First-principles data

Compound; Symmetry; System; Theory; Result; experiment
Fe4CoAl5; P4/mmm, #123; neutral V_Al (site 2 of 3), simulation box of 40 atoms; DFT-PBEsol; "spin polarization near E_F -49.68 %; total spin magnetic moment of the cell 13.49 Bohr magnetons; highest spin magnetic moment among all atomic sites 1.560 Bohr magnetons"; -
Al2GaB3N6; P31m; -; PET-OMat-S (machine-learned potential); "Voigt–Reuss–Hill shear modulus 129.5 GPa; E_Hill 328.5 GPa; maximum phonon frequency at Γ (simulation cell) 1014 cm-1; excess enthalpy over a mechanical mixture of P3m1 AlBN2 and P3m1 GaBN2 -0.629 meV atom⁻¹; isotropic Poisson ratio (VRH) 0.268; theoretical Vickers hardness (H_v, empirical model) 19.55 GPa"; -
Zn6STe5; Pm, #6; neutral S_Te (site 1 of 5), simulation box of 24 atoms; DFT-r2SCAN; "calculated largest energy gap near the Fermi level 1.199 eV; calculated energy of the lowest unoccupied state relative to the highest occupied state 1.199 eV"; -
MgLa2FeSeS5; P1; -; MACE-MPA-0 (machine-learned potential); E_form -1.33 eV per atom; -
NbRu5Si4; P4/mmm, #123; (110) surface plane, 8.2 Å thick film; DFT-HSE06; work function φ 4.83 eV; -
AlInGaTe3; C2/m, #12; -; PET-OMat-S (machine-learned potential); Θ_D (elastic) 205.8 K; -
MgTi5; P-6m2; neutral Ti vacancy (site 2 of 3), 24-atom cell; r2SCAN+rVV10; DOS near E_F (about ±0.4 eV) 1.125 states/eV per atom; -
Ti3Nb; Amm2, #38; (010) surface plane, 7.9 Å thick film; vdW-DF-cx; calculated band gap 0.00 eV; bulk Ti3Nb (phase not stated): band gap 0 eV (a metal, no gap)